DFT results

amorphous SiO2 with 4.1 OH per nm², band of the Si-O stretch of OH bonded to Si (mixed with the bend of OH bonded to Si; motion of the slab's own bonds; the higher in wavenumber of 2 such; 2 modes per cell) at the reacting site after the step O-H* + Si(nPr)(OMe)3 → O-Si(OMe)3* + C3H8, 1.5 nm² cell
functional: rev-vdW-DF2
remark: not checked against measurements; one small patch, and a learned potential made the glass; the product may have lower forms
IR band intensity per simulation cell (electric field along the surface normal): 89 km/mol